the reaction COH* → CO* + H* on Pt(111) was studied in non-spin-polarized r2SCAN+rVV10//rev-vdW-DF2 (remark: the same calculation in rev-vdW-DF2 missed its lab check; these minima needn't be the lowest), where its forward reaction barrier relative to the local minimum directly before the TS equals 0.993 eV and its reverse activation barrier from the local minimum immediately after the transition state equals 1.272 eV.
the reaction CH3C(CH2)N* → CH2C(CH2)N* + H* on NiAl(100) was studied in non-spin-polarized r2SCAN+rVV10//rev-vdW-DF2 (remark: the same calculation in rev-vdW-DF2 missed its lab check; these minima needn't be the lowest), where its forward reaction barrier relative to the local minimum directly before the TS equals 1.009 eV and its reverse activation barrier from the local minimum immediately after the transition state equals 0.170 eV.
Within non-spin-polarized r2SCAN+rVV10//rev-vdW-DF2, the reaction Hacac* → acac* + H* on CoSi2(110) (Hacac: acetylacetone (enol), acac: acetylacetonate) (remark: the same calculation in rev-vdW-DF2 missed its lab check; these minima needn't be the lowest) is found to have a forward reaction barrier relative to the local minimum directly before the TS of 0.446 eV and a reverse activation barrier from the local minimum immediately after the transition state of 1.023 eV.
the reaction AlH2(Cp)* → AlH(Cp)* + H* on Ni2Al3(10-11) was studied in non-spin-polarized r2SCAN+rVV10//rev-vdW-DF2 (remark: the same calculation in rev-vdW-DF2 missed its lab check; these minima needn't be the lowest), where its forward reaction barrier relative to the local minimum directly before the TS equals 0.125 eV and its reverse activation barrier from the local minimum immediately after the transition state equals 0.039 eV.
the reaction CH3CH2CH2* → CH3CH2CH* + H* on D023-ZrAl3(110) was studied in non-spin-polarized r2SCAN+rVV10//rev-vdW-DF2 (remark: the same calculation in rev-vdW-DF2 missed its lab check; these minima needn't be the lowest), where its forward reaction barrier relative to the local minimum directly before the TS equals 1.274 eV and its reverse activation barrier from the local minimum immediately after the transition state equals 1.328 eV.